| Compound | Space group | System | Theory | Remark | Result |
|---|---|---|---|---|---|
| first transition state of Si-O bond scission in SiH(GeH3)2-OH (cluster model of SiGe) by acid hydrolysis with H3O⁺ in water | - | 3 further explicit waters, etchant at 1 mol/L, associative path; at this point: Si-O forms and H transfer | ωB97M-V/SMD//B3LYP-D4 | - | bond order (Wiberg) of the Si–O linkage to the departing fragment 0.52; central Si atomic charge (IAO) 0.68 e; intrinsic atomic orbital (IAO) charge of the departing oxygen -0.75 e; WBI(Si–O, forming) 0.18 |
| 4H-SiC | P63mc | interstitial Rh, 4H polytype, charge 0, spin 1/2, about C1 symmetry, nucleus: C with 3 Si at 1.77 to 1.97 Å and 1 Rh at 1.96 Å, with the most spin | r²SCAN on HSE06 geometries | in a test radical the isotropic part was over 25% off the all-electron value | isotropic ¹³C hyperfine coupling constant 90.0 MHz; dipolar ¹³C hyperfine coupling constant T (A∥ = a_iso + 2T) 40.8 MHz |
| step SiH2I2* → SiHI2* + H* on O-precovered CsCl-type RuSi(110) (Ru/Si termination, 12.3 O nm⁻²) | - | periodic surface cell of 0.97 square nanometres | RPBE//rev-vdW-DF2 | the layer has a lower arrangement that the search missed; the surface itself rearranges; counts from the reactant's rearranged layer; the search may have missed a lower arrangement of the layer; may include a further rebuilding of the surface; it binds differently on the clean surface; the clean surface's value is doubtful | transition-state destabilization relative to the clean surface, both energies referenced to the gas (positive = less stable) 2.13 eV |
| the gas-phase abstraction Sc(Me-amd)Cp2 + OH → Sc(CH3NC(CH2)NCH3)Cp2 + H2O | - | Me-amd: N,N'-dimethylacetamidinate | PW6B95-D3(BJ)//ωB97X-D3(BJ) | the same calculation in ωB97M-V missed its lab check on activation energies | activation enthalpy at 298 K relative to the separated reactants on the doublet surface -13.2 kJ/mol |
| N on O's site near the interface of amorphous SiO2 on amorphous InGaZnO4 (model 2) | - | 1.5 Å into the amorphous InGaZnO4 from interface 1 | DFT (r2SCAN) | one site in one model; the glass itself may hold the carrier; includes a wider rearrangement of the stack; an unsure charge correction; the same calculation in HSE06 missed its lab check | ε(+5/+1) − E_VBM, a-InGaZnO4 0.93 eV |
| OH-terminated m-ZrO2(-111) (4.5 bridging OH nm⁻²) | - | Cl atom (bonded to Si; accepting an H bond from O) of intact adsorbed Si(nPr)Cl3, adsorbate coverage of 0.75 per nm² | r²SCAN+rVV10 | partly dissociated, with a bond stretched by over 18%; at best metastable, as a reacted form is lower; a bond of the surface opens | d(Cl–Si) 2.26 Å; d(H···A) of the H-bond accepted from O 2.00 Å; vertical distance above the highest heavy atom of the adsorbate-free surface 1.3 Å |
| monoclinic hafnium oxide | - | indium substituting for hafnium paired with magnesium substituting for hafnium, defect charge of -1 | DFT (r2SCAN) | - | net Bader charge of one oxygen atom located 3.0 Å from the center of the defect, for the higher-valued of 2 kinds of site there -0.77 e; 2-atom average QTAIM charge for the lower-valued of 2 kinds of O site 3.1 Å from the defect centre -1.33 e; net Bader charge of one oxygen atom located 3.1 Å from the center of the defect, for the higher-valued of 2 kinds of site there -1.28 e; QTAIM charge of a single O atom 3.8 Å away from the defect centre -1.33 e; QTAIM charge of a single O atom 3.9 Å away from the defect centre -1.37 e; QTAIM charge of a single Hf atom 4.4 Å away from the defect centre 2.64 e |
| bare β-Si3N4(0001) | - | C atom (bonded to H and 2 C, and to N of the surface) of intact adsorbed Ru(EtCp)2, coverage 0.67 per nm² | r²SCAN on r²SCAN+rVV10 geometries | the surface is metastable, as it has a lower form; partly dissociated, with a bond stretched by over 18% | C Bader charge (ground state) 0.39 e; q_Bader(C) with the core hole (hole charge included) -0.65 e; Bader electrons gained by the adsorbate upon core-hole creation (overestimates the charge transfer) 0.67 |
| product complex for the gas-phase ligand-exchange reaction Mo(CH2CHCH2)4 + Si2H6 → MoH(CH2CHCH2)3 + CH2CHCH2SiH2SiH3 | - | multiplicity: singlet | r²SCAN-D4//ωB97X-D3(BJ) | not checked against measurements | enthalpy at 298 K with respect to the infinitely separated reactants -19.6 kJ/mol |
| surface reaction TiF(ads) + H(ads) → Ti(ads) + HF(ads) on Ti5Si3(0001), Si/Ti-terminated | - | - | RPBE//rev-vdW-DF2 | the program warned about an electronic state | energy barrier measured from the isolated adsorbed reactants 2.97 eV |
| gas-phase insertion pathway from InF3 + SiHCl to In(SiHClF)F2 | - | - | PBE0-D3(BJ)//ωB97X-D3(BJ) | - | enthalpy of reaction at 298 K -337.2 kJ/mol |
| gaseous InF3(CO)⁻ | - | doublet, in loosely held pieces, anion of: carbonyltrifluoroindium | ωB97X-D3(BJ) | - | zero-point energy correction 0.279 eV; lowest harmonic vibrational wavenumber 17 cm⁻¹; highest harmonic vibrational frequency 2224 cm⁻¹ |
| a single Al adatom on bare RuO2(110) | - | - | rev-vdW-DF2 | the same calculation in r2SCAN+rVV10 missed its lab check on barriers | E_a for hopping along the fast-diffusion direction 0.514 eV; surface migration energy by the hopping mechanism, second easiest direction 1.387 eV |
| adsorbate-free Al (111) facet | - | surface Al atom (bonded to 7 Al, and to C of the adsorbate; 0.4 Å above the adsorbate-free surface's top heavy atom; one of 2 alike) beside intact adsorbed C2H4, adsorbate coverage of 0.91 per nm² | PBEsol ΔSCF on r²SCAN+rVV10 geometries | its lab check passed, but had no case like this | Al 2p3/2 core-level binding energy (CLBE, Fermi-level reference, aligned to one measured peak) 72.53 eV; Al 2p3/2 relative binding energy (substrate line set to zero) -0.11 eV |
| amorphous Ga-Zn oxide (Ga:Zn = 5:1) | - | O atom (bonded to 3 Ga; 2.91 Å from the defect) at interstitial H (charge -1; as a hydroxyl; nearest metals Ga at 2.4 Å, Ga at 2.5 Å, Ga at 2.8 Å, Ga at 3.0 Å and Ga at 3.2 Å) | DFT (r2SCAN) | such values missed their lab check; a learned potential made the glass; metals trap two of the electrons; includes a lasting rearrangement of the glass | nuclear quadrupole coupling constant C_Q of ¹⁷O 5.39 MHz; asymmetry parameter η of the electric field gradient tensor 0.39 |
| wurtzite aluminum nitride | - | boron substituting for aluminum paired with yttrium substituting for aluminum, charge 0, Cs symmetry, local vibrational mode: the highest of 3, mainly a stretch of N-B | HSE06 at r²SCAN's lattice | - | harmonic frequency ω 1083 cm⁻¹ |